First-principles data

HSE06 hybrid DFT gives Au substituting for Ga (Au_Ga) in GaAs (gallium arsenide) (charge +1, spin 3/2, about C3v symmetry, nucleus: As with 4 Ga at 2.45 to 2.46 Å, 6.21 Å from the atom with the most spin, mean of 3 alike) (remark: the ground state is unsure) a local spin population from Voronoi analysis of 0.036 electrons, a spin-up minus spin-down s occupation in the atom's PAW sphere of 0.002 electrons and a net p-electron spin within the atom's projector augmented-wave sphere of 0.020 electrons.
transition-state theory on r2SCAN+rVV10 gives the reaction Nb-O + NH3 → Nb-NH2 + H-O of one molecule with one Nb-O bond in Nb2O5 with an amorphous structure (for one 1.84 Å Nb–O bond chosen for its low-energy transition state, attacked Nb coordinated by 5 O, leaving O by 2 Nb, Nb–O–Nb angle 132°) (remark: not checked against measurements; a learned potential made the glass; other bonds change too; no tunnelling or back reaction) a log10 of the pre-exponential factor in s⁻¹ at 25 °C, including the zero-point contribution of 15.0, a log10 of the pre-exponential factor in s⁻¹ at 400 °C, including the zero-point contribution of 13.7 and a log10 of the pre-exponential factor in s⁻¹ at 900 °C, including the zero-point contribution of 13.3.
r2SCAN+rVV10 gives the reaction NH3(g) → NH2* + H* (dissociative adsorption; NH2 goes to the In adatom and H to the N rest atom) at an adatom and the nearest rest atom (bare In and bare N) on clean InN(000-1)-2×2 with In adatoms (1.30 nm² cell) (remark: not checked against measurements) a ΔE_ads before reaction (negative if bound) of -1.18 eV and an energy of reaction, from isolated reactants to product of -2.45 eV.
HSE06 on r2SCAN geometries predicts that a Ga atom (bonded to 4 O; 3.76 Å from the defect) at an O vacancy holding two H (charge +2; as one H on metal and a hydroxyl; the missing O was bonded to 3 Ga; nearest metals Ga at 1.9 Å, Ga at 1.9 Å, Ga at 3.1 Å, Ga at 3.8 Å and Ga at 3.9 Å) in amorphous In-Ga-O with In:Ga = 1:5 (remark: such values missed their lab check; a learned potential made the glass; the sign means little, as η is near 1) has a ⁷¹Ga quadrupole coupling C_Q (eQV_zz/h) of -18.9 MHz.